Calculated properties

DFT-r2SCAN gives Zn2Al2Se5 (P21, monoclinic) an enthalpy of formation of -0.91 eV/atom.
DFT-r2SCAN gives RbBa3Pt8 (R3m) an enthalpy of formation of -0.72 eV/atom.
DFT-r2SCAN predicts that C15 YCo2 (no spin) has an enthalpy of formation of 0.08 eV/atom.
r2SCANh gives BaMg5Ge3 (Pnma, orthorhombic) an enthalpy of formation of -0.47 eV/atom.
DFT-r2SCAN predicts that KNaSr2Ti2Ta2N8 (Pm, monoclinic) has an enthalpy of formation of -1.30 eV/atom.
DFT-HSE06 gives CaAgAsO4 (Cmcm, orthorhombic) an enthalpy of formation of -1.73 eV/atom.
DFT-r2SCAN gives Rh3Bi2Te (Cmcm, orthorhombic) an enthalpy of formation of -0.24 eV/atom.
DFT-r2SCAN gives BaSrCa5Bi2SiO6 (Fmm2, orthorhombic) an enthalpy of formation of -2.58 eV/atom.
DFT-r2SCAN gives Zr2NiSi4Te2 (I4/mmm) an enthalpy of formation of -0.71 eV/atom.
Measurements on MgS (niningerite, Fm-3m) find a formation enthalpy of -348 kJ/mol, or -1.8 eV/atom (298.15 K). DFT-r2SCAN gives MgS (magnesium sulfide) (P4mm, tetragonal) an enthalpy of formation of -1.62 eV/atom.
r2SCAN+rVV10 predicts that Rb2SrB3CN2 (C2, monoclinic) has an enthalpy of formation of -0.72 eV/atom.
r2SCAN+rVV10 gives OsSbS (P21/c, monoclinic) an enthalpy of formation of -0.35 eV/atom.
DFT-r2SCAN predicts that LiAgF4 (I4/mcm, tetragonal) has an enthalpy of formation of -1.87 eV/atom.
r2SCAN+rVV10 gives GdIn7TeSe19 (P21, monoclinic) an enthalpy of formation of -0.53 eV/atom.
DFT-r2SCAN gives HoIr2Si2 (P4/nmm, tetragonal) an enthalpy of formation of -1.15 eV/atom.
r2SCAN0 predicts that BiMg16Si7O31F (R3m, rhombohedral) has an enthalpy of formation of -2.99 eV/atom.
r2SCAN+rVV10 gives MgCdSn2As4 (I-4) an enthalpy of formation of -0.29 eV/atom.
DFT-HSE06 predicts that CaLaGa3OS6 (P21) has an enthalpy of formation of -1.61 eV/atom.
r2SCAN+rVV10 predicts that RbLi3Sc2Sb2Te2 (R3m, rhombohedral) has an enthalpy of formation of -1.09 eV/atom.
r2SCAN+U gives NiTi(PO4)2 (P21/m, monoclinic) an enthalpy of formation of -2.50 eV/atom.
DFT-r2SCAN predicts that KRh2O4 (Pmmn, orthorhombic) has an enthalpy of formation of -1.19 eV/atom.
DFT-r2SCAN gives Li4MgN2 (R-3m, rhombohedral) an enthalpy of formation of -0.44 eV/atom.
DFT-r2SCAN gives Pd5Be4P (P4/mmm, tetragonal) an enthalpy of formation of -0.52 eV/atom.
r2SCAN+rVV10 predicts that RbSiF5 (P21, monoclinic) has an enthalpy of formation of -3.44 eV/atom.
r2SCAN+U gives Ni15VSi8O32 (Cm) an enthalpy of formation of -2.02 eV/atom.
DFT-r2SCAN gives Sc3ThZrCN4 (P21/m, monoclinic) an enthalpy of formation of -1.76 eV/atom.
r2SCAN+U gives Cu2Mg7O9 (I4/mmm, tetragonal) an enthalpy of formation of -2.51 eV/atom.
DFT-r2SCAN gives Ti3B20O6N20 (P1, triclinic) an enthalpy of formation of -1.70 eV/atom.
DFT-r2SCAN predicts that ScRhTe (P63mc, hexagonal) has an enthalpy of formation of -1.16 eV/atom.
DFT-r2SCAN predicts that SrRuO3 (SRO) (Pnma, orthorhombic) has an enthalpy of formation of -2.05 eV/atom.
DFT-PBEsol predicts that CsRu4Ga2Sb2 (P4/mmm) has an enthalpy of formation of -0.09 eV/atom.
In the lab, SrTiO3 (Pm-3m) shows a formation enthalpy of -3.46 eV/atom. DFT-r2SCAN gives cubic strontium titanate (Pm-3m, cubic) an enthalpy of formation of -3.47 eV/atom.